Calculated properties

formula  symmetry  method  E_f [eV/atom]
AgPaS3  Pmc21  DFT-r2SCAN  -1.19
Ga₂IrRhLi₄  #115  DFT-r2SCAN  -0.47
MoPr₂Te₄O₁₄  #2  DFT-r2SCAN  -1.99
Fr2NpI6  Fm-3m  r2SCAN+rVV10  -1.49
LaY2N3  C2/m  DFT-r2SCAN  -1.77
AgPt₄La₂Si₃  #115  DFT-r2SCAN  -1.01
La2Ni4PdSb3  P-4m2  DFT-r2SCAN  -0.71
Al₂Sr₃Ge₄  #12  DFT-r2SCAN  -0.52
C14H15F6IrO  P-1  r2SCAN+rVV10  -0.46
C₁₈H₁₂O₁₄Yb₂  #2  r2SCAN+rVV10  -0.93
CeTlNa₂Br₆  #146  r2SCAN+U  -1.80
Ti6WCo5  Immm  DFT-r2SCAN  -0.32
Zr2Zn3  Cmcm  DFT-r2SCAN  -0.31
WNb₂Zr  #123  DFT-r2SCAN  0.07
Ni₂LaGe  #166  DFT-r2SCAN  -0.56
La3Au4In7  C2/m  DFT-r2SCAN  -0.69
AlPt₂La  #194  DFT-r2SCAN  -1.20
AgTaNbS4  P3m1  r2SCAN+rVV10  -1.05
Ta₃Hf₃N  #227  DFT-r2SCAN  -0.50
Au₁₀Pd₂La  #69  DFT-r2SCAN  -0.30
V2Fe2Co2GeSi  P-4m2  DFT-r2SCAN  -0.30
C₁₆H₁₅N₃O₃S  #2  r2SCAN+rVV10  -0.10
Sn₇CuTi₁₀  #162  DFT-r2SCAN  -0.40
ScPd2Ga  P63/mmc  DFT-r2SCAN  -0.86
La2Pt9Ga16  Immm  DFT-r2SCAN  -0.79
VAgTeO₅  #14  DFT-r2SCAN  -1.56
C₁₅H₁₅N₃O₂  #2  r2SCAN+rVV10  -0.11
Pd₃CaO₆  #65  DFT-r2SCAN  -1.16
perovskite ytterbium chromite  -  r2SCAN+U  -3.00
CoTcO5  C2/c  r2SCAN+U  -1.36
Sr2Au6GaSi  R-3m  DFT-r2SCAN  -0.53
BaNiGa3  I4mm  DFT-r2SCAN  -0.39